Simulation summary

Q: What does rev-vdW-DF2 give for Si-terminated RhSi(011) (MnP structure type) with Rh in place of one Si atom in the top plane (axes b < a < c)?
A: The Rh z-coordinate relative to the top atoms of the clean slab (positive towards vacuum) is 0.42 angstrom, the deviation of the rhodium atom from the regular lattice position is 0.53 angstrom, the distance from the rhodium atom to its nearest silicon neighbor is 2.39 angstrom, the distance from the Rh atom to its nearest Rh neighbor is 2.56 angstrom, the QTAIM charge of Rh is -0.22 e and the maximal displacement magnitude among host atoms is 0.21 angstrom.

Task: estimate the rev-vdW-DF2 result for a single Rh_Si substitution in the top atomic plane of the Si-terminated (021) surface of C49-TiSi2 (axes a < c < b, Rh relaxes off the site) (remark: the real surface would probably be partly covered by its own adatoms; not fully relaxed).
Answer: Rh z-coordinate relative to the top atoms of the clean slab (positive towards vacuum) 0.08 angstrom, deviation of the rhodium atom from the regular lattice position 0.85 angstrom, distance from the rhodium atom to its nearest silicon neighbor 2.42 angstrom, distance from the rhodium atom to its nearest titanium neighbor 2.47 angstrom, QTAIM charge of Rh -0.82 e and maximal displacement magnitude among host atoms 0.22 angstrom

Task: estimate the rev-vdW-DF2 result for substitutional Rh at the Si site 3.0 Å below the Co/Si-terminated CoSi(100) surface.
Answer: Rh z-coordinate relative to the top atoms of the clean slab (positive towards vacuum) -2.96 angstrom, deviation of the rhodium atom from the regular lattice position 0.03 angstrom, distance from the rhodium atom to its nearest cobalt neighbor 2.48 angstrom, distance from the rhodium atom to its nearest silicon neighbor 2.55 angstrom, QTAIM charge of Rh -0.48 e and maximal displacement magnitude among host atoms 0.31 angstrom